Computed values

YIn2AlN4 (space group No. 6) was studied in PET-OMAD-S (machine-learned potential), where its bulk modulus equals 137 GPa.